MgCuP (F-43m, no. 216) by the RPA on a second structure type (on r2SCAN's orbitals) -> relative energy of the ZrBeSi-type form by the RPA -53 meV per atom
Y2PtGa3 (Cm, no. 8) by r2SCAN meta-GGA -> magnetic moment 0.0 μB per atom
L12 ScAl3 by r2SCAN meta-GGA -> volume 17 Å³ per atom
FePd6Bi (P4/mmm, no. 123), (112) facet by r2SCAN meta-GGA -> work function 4.7 eV
Al2SiTe (Pna2_1, no. 33) by r2SCAN meta-GGA -> density 3.29 g/cm³, energy above competing phases 44 meV/atom, cohesive energy 3.72 eV/atom
RbBaBr3 (R3c, no. 161) by r2SCAN+rVV10 -> bulk modulus 15 GPa
double perovskite Ba2MnMoO6 (Fm-3m) by r2SCAN+U -> magnetic moment 0.0 μB per atom
TiPd6Cu (P4/mmm) by r2SCAN meta-GGA -> magnetic moment 0.0 μB per atom
Sr3Y4O9 (R32, no. 155) by HSE06 hybrid DFT -> calculated band gap 5.0 eV
Sr4Nb4O11 (P4/mmm) by r2SCAN meta-GGA -> formation energy -2.9 eV per atom
Cu3GaS4 (I-42m, no. 121) by r2SCAN meta-GGA -> density 4.49 g/cm³, energy above competing phases 0 meV/atom, cohesive energy 3.79 eV/atom, states at Fermi level 0.74 per eV per atom
monoclinic SrBiO3 by derived from DFT (r2SCAN) -> band gap of the r2SCAN run from which G0W0 starts 0.72 eV